Computed values

| compound | case | theory | remark | result |
|---|---|---|---|---|
| AlH3Cl(ads) on Al3Ti(110) with Al termination | - | rev-vdW-DF2 | this method missed its lab check; some starts fell apart, so it may be short-lived | formation energy (reference species: Al(s), HCl(g), H2(g)) -2.13 eV |
| silicon monovacancy near the interface of Si4O5N2 with the (001) face of silicon | 1.8 Å inside the Si as measured from interface 2, site with 4 bonds to Si, E_F = 0 (VBM of Si), relative to elemental Si | r²SCAN | one site in one model; includes a wider rearrangement of the stack; not checked against measurements | defect formation energy E_f for q = 0 3.24 eV |